Simulation summary

Ga4IrRh2Sr(10-10) surface (space group R-3m) (6.1 Å thick) was studied in BLYP (remark: doubtful: it includes the strain energy of another functional's geometry), where its surface energy equals 0.9 J/m².
IrLaSn3(100) surface (space group I4mm) (9.5 Å thick) was studied in r2SCAN, where its surface energy equals 0.8 J/m².
ordered Hf0.5Zr0.5Ga(110) surface (space group I41md) (6.8 Å thick) was studied in PBEsol, where its surface energy equals 1.8 J/m².
Within LDA (VWN), NaCl-type ILi(110) surface (6.3 Å thick) (remark: doubtful: it includes the strain energy of another functional's geometry) is found to have a surface energy of 0.3 J/m².
Within PET-MAD-S 1.6 (machine-learned potential), La2STe2(010) surface (space group Cmc21) (8.8 Å thick) is found to have a surface energy of 0.8 J/m².
Within HSE06, Cu2Sn3(0001) surface (space group P63/mmc) (18.8 Å thick) (remark: doubtful: it includes the strain energy of another functional's geometry) is found to have a surface energy of 0.6 J/m².
Within HISS+SOC, the (010) surface of TaMo (space group C2/m) (4.5 Å film) (remark: doubtful: it includes the strain energy of another functional's geometry) is found to have a surface energy of 3.2 J/m².
Within r2SCAN, Au2PdSn(100) surface (space group I-4m2) (4.1 Å thick) is found to have a surface energy of 0.9 J/m².
C2CoPu(010) surface (space group Amm2) (4.5 Å thick) was studied in rVV10, where its surface energy equals 2.3 J/m².
The (010) surface of LiAlSe2 (space group Pna21) (4.1 Å film) was studied in PET-OMAD-S+D3(BJ) (machine-learned potential), where its surface energy equals 0.4 J/m².
The (110) surface of Ta5Cu (space group C2/m) (12.8 Å film) was studied in optB88-vdW (remark: doubtful: it includes the strain energy of another functional's geometry), where its surface energy equals 2.8 J/m².
Within PBEsol, the (110) surface of Hg2SeTe (space group I-42d) (9.0 Å film) is found to have a surface energy of 0.2 J/m².